Simulation summary

Within r²SCAN+rVV10, Ta$_{2}$ThO$_{7}$ in Imma is found to have a bulk elastic modulus of 159 GPa. SnGeTe2 in R3m was studied in r²SCAN+rVV10, where its bulk elastic modulus equals 36 GPa. Ni$_{4}$TaP$_{2}$ in P4$_{2}$/mnm was studied in r²SCAN+rVV10, where its bulk elastic modulus equals 243 GPa. Cs2CdSnTe4 in I-42m was studied in r²SCAN+rVV10, where its bulk elastic modulus equals 19 GPa. Within r²SCAN+U, MnCr2O8 in P-3 is found to have a bulk elastic modulus of 20 GPa. V6Si5 in Ibam was studied in r2SCAN, where its bulk elastic modulus equals 179 GPa. Within r2SCAN, AlGaTe$_{3}$ in Cc is found to have a bulk elastic modulus of 26 GPa. Within r²SCAN+rVV10, Bi$_{2}$CaSe$_{4}$ in R$\bar{3}$m is found to have a bulk elastic modulus of 36 GPa. ZrGd$_{2}$O$_{5}$ in P2$_{1}$/c was studied in r2SCAN, where its bulk elastic modulus equals 159 GPa. Within r²SCAN+D4, Ga4Se3S in P63mc is found to have a bulk elastic modulus of 32 GPa. Sn$_{2}$Ni$_{2}$VY in R3m was studied in r2SCAN, where its bulk elastic modulus equals 107 GPa. Within r2SCAN, Al$_{3}$Hf$_{4}$ in P6/mmm is found to have a bulk elastic modulus of 122 GPa.